compound & case & functional & remark & result \\
\hline
amorphous HfO$_{2}$ surface with an OH density of 6.7 nm⁻² & reaction [C2H2N3]* + HfCp(NMe2)3 → NMe2* + [C2H2N3]Hf(C5H5)(NMe2)2* (HfCp(NMe2)3 = (cyclopentadienyl)tris(dimethylamido)hafnium) at a full inhibitor layer of 1,2,4-triazole (bound by triazole + OH* → C2H2N3* + H2O; 4.2 per nm²), less one molecule per cell,, 1.19 nm² supercell & ωB97M-V//r²SCAN+rVV10 & not checked against measurements; an unconfirmed saddle; one patch of a glass that a learned potential made & apparent activation energy relative to the separated reactants 0.29 eV; E$_{a}$ from the adsorbed state 1.38 eV \\
W (110), bare & full inhibitor layer of butanethiol (bound by BuSH → C4H9S* + ½ H2), in-plane cell area 1.48 nm², areal density of 6.1 molecules/nm² & r²SCAN+rVV10 & - & surface work function 2.52 eV \\
Co (0001), bare & reaction CoCp(CO)2 → Co(C5H5)(CO)* + CO* (CoCp(CO)2 = dicarbonyl(cyclopentadienyl)cobalt) at a full inhibitor layer of aniline (bound by aniline → C6H6N* + ½ H2; 2.0 per nm²), less one molecule per cell,, 1.47 nm² supercell & optB88-vdW//r²SCAN+rVV10 & not checked against measurements; from a constrained structure, not a true saddle & apparent activation energy relative to the separated reactants -2.65 eV; E$_{a}$ from the adsorbed state 0.02 eV; increase in TS energy caused by the inhibitor, relative to the uninhibited surface, each at its best site -0.32 eV \\
Mo (110), bare & reaction Mo(CO)6 → Mo(CO)5* + CO* at a full inhibitor layer of N,N-dimethylaniline (bound by PhNMe2 → C8H10N* + ½ H2; 2.0 per nm²), 10 Pa gas pressure, 1.54 nm² cell & transition-state theory on optB88-vdW//r²SCAN+rVV10 & not checked against measurements; from a constrained structure, not a true saddle; with estimated vibrations & Arrhenius parameter E$_{a}$ for the rate constant from the adsorbed state at 250 °C 0.52 eV; base-10 logarithm of the unimolecular rate constant from the adsorbed state in s⁻¹ at 250 °C 4.0; log10 of the probability of reaction per gas-surface collision at 250 °C -6.7 \\
bare Ru(0001) & reaction [C5H14NSi]* + Hf(OtBu)4 → OtBu* + [C5H14NSi]Hf(OtBu)3* (Hf(OtBu)4 = tetrakis(tert-butoxo)hafnium) at a full inhibitor layer of (dimethylamino)trimethylsilane (bound by SiMe3(NMe2) → SiC5H14N* + ½ H2; 1.9 per nm²), 1.57 nm² cell, gas at 10 Pa & transition-state theory on r²SCAN+rVV10 & not checked against measurements; a structure isn't fully relaxed; from a constrained structure, not a true saddle; with estimated vibrations & base-10 logarithm of the unimolecular rate constant from the adsorbed state in s⁻¹ at 250 °C -15.8 \\
Si(100)-(2×1), with one NH2 and one H on each dimer, and every NH2 on the same side of the row & reaction N-H* + MoCl5 → N-MoCl4* + HCl, 1.18 nm² cell, gas at 10 Pa & transition-state theory on rev-vdW-DF2//r²SCAN+rVV10 & this method missed its lab check on sticking probabilities; a higher saddle may lie on the way; other bonds change too; the adsorbed by-product has given its proton to another atom; the saddle covers only part of the step; the saddle may be that of another motion & log10 of the reverse rate constant in s⁻¹ at 250 °C 12.3 \\
a-SiO$_{2}$ surface terminated by 4.1 Si-CH$_{3}$ nm⁻² & reaction RuCp2 → Ru(C5H5)* + C5H5* (opening one of the surface's Si-O bonds; RuCp2 = bis(cyclopentadienyl)ruthenium), 10 Pa gas pressure, 1.45 nm² cell & transition-state theory on ωB97M-V//r²SCAN+rVV10 & r2SCAN+rVV10 missed its lab check on sticking probabilities; may include the release of crowding strain; one patch of a glass that a learned potential made; the product can fall back, so it assumes a further step that takes 1 s; the saddle may be that of another motion; the slab may have a lower form & log10(r$_{net}$ / s⁻¹) per site at 150 °C, competing reactions neglected -58.0; log10(r$_{net}$ / s⁻¹) per site at 250 °C, competing reactions neglected -49.4; log10(r$_{net}$ / s⁻¹) per site at 350 °C, competing reactions neglected -43.5; log10(r$_{net}$ / s⁻¹) per site at 450 °C, competing reactions neglected -39.2 \\
amorphous Al$_{2}$O$_{3}$ surface with an OH density of 7.2 nm⁻² & reaction O-[C8H11O2Si]* + MoCl5 → O-MoCl4* + [C8H11O2Si]Cl at a full inhibitor layer of trimethoxy(phenyl)silane (bound by SiPh(OMe)3 + H* → SiC8H11O2* + CH4O; 1.8 per nm²), less one molecule per cell,, 1.11 nm² supercell & rev-vdW-DF2//r²SCAN+rVV10 & not checked against measurements; an unconfirmed saddle; one patch of a glass that a learned potential made; the slab has a lower form & apparent activation energy relative to the separated reactants -0.23 eV; E$_{a}$ from the adsorbed state 1.22 eV \\
bare TiN(100) & bis(ethylcyclopentadienyl)manganese adsorbed, 1.16 nm² cell, gas at 10 Pa & transition-state theory on rev-vdW-DF2//r²SCAN+rVV10 & not checked against measurements; crowded by its periodic images; the adsorbed molecule has a nearly broken bond; the gas's spin state is unsure & log10 of the fractional coverage of physisorbed or chemisorbed intact molecules in equilibrium with the gas at 250 °C, not counting reactions -0.2 \\
amorphous MoO3 with 4.1 OH per nm² (a model of molybdenum's native oxide) & reaction Ru(tmm)(CO)3 → Ru(tmm)(CO)2* + CO (Ru(tmm)(CO)3 = tricarbonyl(trimethylenemethane)ruthenium) at a full inhibitor layer of aniline (bound by aniline + OH* → C6H6N* + H2O; 2.7 per nm²), 1.46 nm² cell & rev-vdW-DF2//r²SCAN+rVV10 & not checked against measurements; from a constrained structure, not a true saddle; one patch of a glass that a learned potential made & apparent activation energy relative to the separated reactants 1.07 eV; E$_{a}$ from the adsorbed state 1.77 eV; increase in TS energy caused by the inhibitor, relative to the uninhibited surface, each at its best site 0.21 eV \\
β-Si3N4(0001) with 6.0 OH and 6.0 NH per nm² & reaction O-H* + Mo(PhEt)2 → O-Mo(PhEt)(PhEt·H)* (Mo(PhEt)2 = bis(ethylbenzene)molybdenum), 1.50 nm² cell, gas at 10 Pa & transition-state theory on ωB97M-V//r²SCAN+rVV10 & r2SCAN+rVV10 missed its lab check on sticking probabilities; a lower path may exist; the product can fall back, so it assumes a further step that takes 1 s; the slab has a lower form & log10(r$_{net}$ / s⁻¹) per site at 150 °C, competing reactions neglected -11.7; log10(r$_{net}$ / s⁻¹) per site at 250 °C, competing reactions neglected -12.4; log10(r$_{net}$ / s⁻¹) per site at 350 °C, competing reactions neglected -12.8; log10(r$_{net}$ / s⁻¹) per site at 450 °C, competing reactions neglected -13.1 \\
wurtzite CoO(0001) with 5.7 bridging OH per nm² (a model of cobalt's native oxide) & reaction [C4H9O3P]H* + Hf(NMe2)4 → [C4H9O3P]Hf(NMe2)3* + HNMe2 (Hf(NMe2)4 = tetrakis(dimethylamido)hafnium) at a full inhibitor layer of butylphosphonic acid (bound by BuPO3H2 → PC4H10O3* + H*; 2.8 per nm²), 1.40 nm² cell, gas at 10 Pa & transition-state theory on rev-vdW-DF2//r²SCAN+rVV10 & not checked against measurements; a chelated product may be lower; a surface atom is drawn up, over an unknown barrier; an upper limit; this method nearly closes the oxide's gap; with estimated vibrations & k$_{B}$ T² d ln k$_{des}$/dT for the gaseous product at 250 °C 0.56 eV; lg(k$_{des}$/s⁻¹) for gaseous product desorption, T = 250 °C 11.4 \\
bare Cu(110) & tricarbonyl(trimethylenemethane)ruthenium adsorbed on a full inhibitor layer of (dimethylamino)trimethylsilane (bound by SiMe3(NMe2) → SiC5H14N* + ½ H2; 1.9 per nm²), less one molecule per cell,, 1.08 nm² cell & transition-state theory on optB88-vdW//r²SCAN+rVV10 & not checked against measurements; with estimated vibrations & Arrhenius activation energy of molecular desorption at 250 °C 1.52 eV; lg(k$_{des}$/s⁻¹), molecular desorption, T = 150 °C -0.1; lg(k$_{des}$/s⁻¹), molecular desorption, T = 250 °C 3.4; lg(k$_{des}$/s⁻¹), molecular desorption, T = 350 °C 5.8 \\
bare WC(0001) with W termination & inhibitor layer of (dimethylamino)trimethylsilane (bound by SiMe3(NMe2) → SiC4H12N* + CH3*), 0.88 nm² supercell & optB88-vdW//r²SCAN+rVV10 & r2SCAN+rVV10 missed its lab check on layers' densities and losses; another form of the layer is likelier; sensitive to the site; this form may be reached only by further steps & saturated surface coverage, with filling stopped when sites run out or the energy gain per further molecule is more than 1.0 eV below that of the first 1.1 molecules per nm² \\
uncovered cubic TaN(100) in a distorted form & reaction Hf(NEtMe)4 → Hf(NEtMe)3* + NEtMe* (Hf(NEtMe)4 = tetrakis(ethylmethylamido)hafnium), 1.54 nm² supercell & r²SCAN+rVV10 & not checked against measurements; a structure isn't fully relaxed; the ideal slab's distortion is peculiar to this cell & reaction energy from the separated reactants to the adsorbed products -4.25 eV \\
wurtzite ZnO(0001) surface hydroxylated with 5.6 OH/nm² at bridging sites & reaction Ru(EtCp)2 → Ru(EtCp)* + EtCp* (Ru(EtCp)2 = bis(ethylcyclopentadienyl)ruthenium) at a full inhibitor layer of butanethiol (bound by BuSH + OH* → C4H9S* + H2O; 5.5 per nm²), 10 Pa gas pressure, 1.44 nm² cell & transition-state theory on rev-vdW-DF2//r²SCAN+rVV10 & not checked against measurements; from a constrained structure, not a true saddle; the polar slab has an unscreened field; with estimated vibrations & base-10 logarithm of the unimolecular rate constant from the adsorbed state in s⁻¹ at 250 °C -85.2 \\
clean NiAl (110) facet & reaction Hf(NMe2)4 → C8H23HfN4* + H* (by C-H scission; Hf(NMe2)4 = tetrakis(dimethylamido)hafnium) at a full inhibitor layer of butanethiol (bound by BuSH → C4H9S* + ½ H2; 6.5 per nm²), 10 Pa gas pressure, 0.92 nm² cell & transition-state theory on optB88-vdW//r²SCAN+rVV10 & not checked against measurements; a surface atom is drawn up, over an unknown barrier; crowded by its periodic images; from a constrained structure, not a true saddle; the inhibitors move aside, over an unknown barrier; with estimated vibrations & base-10 logarithm of the unimolecular rate constant from the adsorbed state in s⁻¹ at 250 °C -55.9 \\
hydroxylated hexagonal La2O3(0001), with 10.0 OH per nm² & MoCl5 adsorbed on a full inhibitor layer of aniline (bound by aniline + OH* → C6H6N* + H2O; 3.3 per nm²), less one molecule per cell,, 1.20 nm² cell & r²SCAN+rVV10 & not checked against measurements; the adsorbed precursor is ionized, so this holds only at about one per cell; the slab has a lower form; the surface has many forms, and lower ones may exist & ΔE$_{ads}$ for the molecularly adsorbed state (negative = stable) -1.53 eV \\